Computed values

Formula  System  Functional  Remark  Result
clean Cu(111) surface  HfCl4 adsorbed on a full inhibitor layer of butanoic acid (bound by nPrCOOH → C4H7O2* + ½ H2; 6.1 per nm²), surface cell area 1.48 nm²  r²SCAN+rVV10  not checked against measurements  energy change on adsorption of the intact molecule (negative if bound) -0.36 eV
native cobalt oxide, modelled as wurtzite CoO(0001) with 5.7 bridging OH/nm²  reaction O-H* + Ru(PhEt)(Et-chd) → O-Ru(PhEt)(Et-chd·H)* (Ru(PhEt)(Et-chd) = (1-ethyl-1,4-cyclohexadiene)(ethylbenzene)ruthenium), cell footprint 1.40 nm², gas pressure set to 10 Pa  transition-state theory on rev-vdW-DF2//r²SCAN+rVV10  this method missed its lab check on sticking probabilities; a lower path may exist; crowded by its periodic images; this method nearly closes the oxide's gap; with estimated vibrations  log k (base 10, k in s⁻¹) for the surface reaction from the adsorbed state at 250 °C 2.0
methylated amorphous SiO2 (a model of SiOCH), with 2.8 Si-CH3 and 1.4 OH per nm², carrying the product of O-H* + Ru(EtCp)(NC4H4) → O-Ru(EtCp)* + pyrrole  H2 adsorbed, surface cell area 1.45 nm²  r²SCAN+rVV10  one patch of a glass that a learned potential made; the reference surface relaxed to a lower form; the slab may have a lower form  closest approach of the molecule's H to any surface Ru atom 1.72 angstrom; maximum H–H bond elongation in the adsorbed molecule relative to the free molecule 16 %; Bader net charge of the adsorbate -0.03 e
amorphous Al₂O₃ with 7.2×10¹⁴ OH/cm²  H2 adsorbed on a full inhibitor layer of butyltrihydroxysilane (bound by Si(nBu)(OH)3 + OH* → SiC4H11O3* + H2O; 3.6 per nm²), surface cell area 1.11 nm²  r²SCAN+rVV10  one patch of a glass that a learned potential made; the slab has a lower form  closest-contact distance r_min from adsorbate H to surface H 2.52 angstrom; Bader net charge of the adsorbate 0.00 e
amorphous HfO₂ with 6.7×10¹⁴ OH/cm²  reaction O-H* + HfCl4 → O-HfCl3* + HCl at a full inhibitor layer of 1,3-dimethylimidazol-2-ylidene (bound by IMe + H* → C5H9N2*; 0.8 per nm²), surface cell area 1.19 nm²  ωB97M-V//r²SCAN+rVV10  not checked against measurements; from a constrained structure, not a true saddle; one patch of a glass that a learned potential made; the products lie above the transition state  apparent activation energy relative to the separated reactants -1.80 eV; transition-state destabilization by the inhibitor (positive if raised), inhibited minus uninhibited surface at their respective best sites -0.20 eV
bare Pt(111)  reaction Ru(tmm)(CO)3 → Ru(tmm)(CO)2* + CO* (Ru(tmm)(CO)3 = tricarbonyl(trimethylenemethane)ruthenium) at a full inhibitor layer of pyridine (bound by pyridine → C5H4N* + ½ H2; 4.2 per nm²), 1.67 nm² cell  rev-vdW-DF2//r²SCAN+rVV10  not checked against measurements  reaction energy to the adsorbed products, relative to the separated reactants -0.26 eV
Si₀.₅Ge₀.₅(100)-(2×1) slab with one H adsorbed on each atom of the surface dimers  reaction Ge-H* + SiCl4 → Ge-SiCl3* + HCl, surface cell area 1.22 nm²  HSE06-D3(BJ)//r²SCAN+rVV10  not checked against measurements; one random arrangement of the alloy; other bonds change too  reaction energy to the adsorbed products, relative to the separated reactants -0.17 eV; net reaction energy with reactants and products at infinite separation 0.03 eV; desorption energy E_des of the gas-phase product 0.19 eV
amorphous MoO₃ with 4.1 OH/nm² (model of the native oxide on Mo)  reaction O-[C4H12NSi]* + Hf(NMe2)4 → O-Hf(NMe2)3* + [C4H12NSi]NMe2 (Hf(NMe2)4 = tetrakis(dimethylamido)hafnium) at a full inhibitor layer of bis(dimethylamino)dimethylsilane (bound by SiMe2(NMe2)2 + H* → SiC4H12N* + C2H7N; 2.0 per nm²), less one molecule per cell,, cell footprint 1.46 nm², gas pressure set to 10 Pa  transition-state theory on r²SCAN+rVV10  not checked against measurements; a structure isn't fully relaxed; from a constrained structure, not a true saddle; its electronic state is in doubt; may be too low, as electrons probably enter the slab's coarsely sampled conduction band; one patch of a glass that a learned potential made; with estimated vibrations  log₁₀ of the Arrhenius prefactor for the surface reaction starting from the adsorbed state, in s⁻¹, at 250 °C 13.4; log k (base 10, k in s⁻¹) for the surface reaction from the adsorbed state at 250 °C -6.5
clean Mo(110) surface  reaction MoO2Br2 → MoOBr2* + O* at a full inhibitor layer of butanethiol (bound by BuSH → C4H9S* + ½ H2; 5.9 per nm²), surface cell area 1.54 nm²  optB88-vdW//r²SCAN+rVV10  not checked against measurements; from a constrained structure, not a true saddle; the inhibitors move aside, over an unknown barrier; the top may be a constrained point on the way into the layer  apparent activation energy relative to the separated reactants 1.67 eV; transition-state destabilization by the inhibitor (positive if raised), inhibited minus uninhibited surface at their respective best sites 6.62 eV
a-Si₃N₄ surface bearing 4.3 NH₂ groups and 4.3 NH groups per nm²  reaction [C9H21NO3Si]H* + Hf(NMe2)4 → [C9H21NO3Si]Hf(NMe2)3* + HNMe2 (Hf(NMe2)4 = tetrakis(dimethylamido)hafnium) at a full inhibitor layer of (3-aminopropyl)triethoxysilane (bound by APTES → SiC9H22NO3* + H*; 1.7 per nm²), less one molecule per cell,, surface cell area 1.16 nm²  r²SCAN+rVV10  one patch of a glass that a learned potential made; the slab has a lower form  QTAIM charge of the reacting H atom at the transition state 0.47 e; QTAIM charge of the reacting Hf atom at the transition state 2.43 e
TiN(111), with a full layer of NH in the places of the next N  reaction N-H* + MoOCl4 → N-MoOCl3* + HCl, 0.93 nm² cell  r²SCAN+rVV10  this method missed its lab check on barriers; crowded by its periodic images; its electronic state is in doubt; the adsorbed molecule is an ion; the path was followed in a higher electronic state; the saddle may be that of another motion  ETS − EIS, with the adsorbed state as initial state (IS) 2.34 eV
bare Ru(0001)  reaction Rh(acac)3 → C15H20O6Rh* + H* (by C-H scission; Rh(acac)3 = tris(acetylacetonato)rhodium) at a full inhibitor layer of aniline (bound by aniline → C6H6N* + ½ H2; 1.9 per nm²), 1.57 nm² cell  r²SCAN+rVV10  -  d(C–H) of the reacting pair at the TS 1.32 angstrom; d(H–Ru) of the reacting pair at the TS 1.78 angstrom; d(C–Ru) of the reacting pair at the TS 2.26 angstrom
Si(110) covered by a monolayer of hydrogen (one atom bound to each uppermost Si)  MoCl5 adsorbed, surface cell area 1.25 nm²  HSE06-D3(BJ)//r²SCAN+rVV10  not checked against measurements; its electronic state is in doubt  energy change on adsorption of the intact molecule (negative if bound) -0.62 eV
clean distorted cubic-phase TaN(100)  MoO2Cl2 adsorbed on a full inhibitor layer of pyridine (bound by pyridine → C5H4N* + ½ H2; 5.2 per nm²), less one molecule per cell,, surface cell area 1.54 nm²  r²SCAN+rVV10  not checked against measurements; the ideal slab's distortion is peculiar to this cell  energy change on adsorption of the intact molecule (negative if bound) -3.65 eV
bare NiSi(010), in the setting Pnma, whose b is the shortest axis  reaction Ru(tmm)(CO)3 → Ru(tmm)(CO)2* + CO* (Ru(tmm)(CO)3 = tricarbonyl(trimethylenemethane)ruthenium) at a full inhibitor layer of butanethiol (bound by BuSH → C4H9S* + H*; 4.4 per nm²), 1.13 nm² cell, gas at 10 Pa  transition-state theory on rev-vdW-DF2//r²SCAN+rVV10  not checked against measurements; the slab has a lower form; with estimated vibrations  log k (base 10, k in s⁻¹) for the surface reaction from the adsorbed state at 250 °C -9.3
clean Rh(111) surface  bis(ethylcyclopentadienyl)ruthenium adsorbed on a full inhibitor layer of aniline (bound by aniline → C6H6N* + ½ H2; 3.0 per nm²), less one molecule per cell,, surface cell area 0.99 nm²  r²SCAN+rVV10  r2SCAN+rVV10's magnetism here may be an artefact  closest approach of the molecule's H to any surface Rh atom 2.30 angstrom; elevation of the precursor's Ru above the highest non-hydrogen atom of the undisturbed layer 2.7 angstrom; Bader net charge of the adsorbate 0.00 e